Computed values

Compound	Symmetry	Case	Theory	Remark	Result
AlN	-	Ti-Mg pair (TiAl–MgAl), in its lowest form at each charge	HSE	not checked against measurements	hydrostatic strain-induced shift in formation energy for charge state q = 0 at ΔV/V = -1.5% 143 meV; hydrostatic strain-induced shift in formation energy for charge state q = 0 at ΔV/V = +1.5% -140 meV; change in defect formation energy at -2% biaxial strain in the (001) plane for charge state 0 371 meV; change in defect formation energy at +2% biaxial strain in the (001) plane for charge state 0 -395 meV; E_form(ε = -1%) − E_form(ε = 0), uniaxial σ ∥ [100], q = 0, lowest-energy orientation 66 meV; E_form(ε = +1%) − E_form(ε = 0), uniaxial σ ∥ [100], q = 0, lowest-energy orientation -71 meV
ordered Hf0.5Zr0.5O2	Pc	H-Y pair (H_i–Y_Zr), polar orthorhombic phase, Hf and Zr in alternate (001) planes, charge +1, spin 1/2, about C1 symmetry, nucleus: O with 2 Hf at 2.08 to 2.13 Å, 1 Zr at 2.21 Å and 1 Y at 3.02 Å, 2.72 Å from the atom with the most spin	HSE	a lower, rearranged state exists	isotropic hyperfine parameter a for ¹⁷O -7.57 MHz; electron–nuclear dipolar coupling constant T for ¹⁷O (A∥ = A_iso + 2T) -7.89 MHz; eQV_zz/h at the ¹⁷O nucleus 0.81 MHz; EFG asymmetry parameter η 0.62; spin density integrated over the atom's Voronoi cell 0.044 electrons; net s-electron spin within the atom's projector augmented-wave sphere 0.001 electrons
WC	P-6m2	WC-type structure, under a constant hydrostatic tension of 2 GPa, in tension along [0001], other stresses relaxed, stress and strain counted from the hydrostatic state	r²SCAN	past the first instability in r2SCAN	transverse strain along [2-1-10] at 27.5% tensile strain -3.8 %; transverse strain along [2-1-10] at 30% tensile strain -4.2 %; transverse strain along [2-1-10] at 32.5% tensile strain -4.6 %; transverse strain along [2-1-10] at 35% tensile strain -5.0 %
theta-Al2O3	-	vacancy-Hf pair (VAl–HfAl), in its lowest form at each charge	HSE	the spin is unsure; the supercell may bias an open shell's anisotropy; not checked against measurements	dE_f/dε for biaxial strain in the (001) plane, tension positive, q = 0 -154 meV/%; dE_f/dε (uniaxial stress ∥ [100], tensile ε > 0, q = 0) -196 meV/%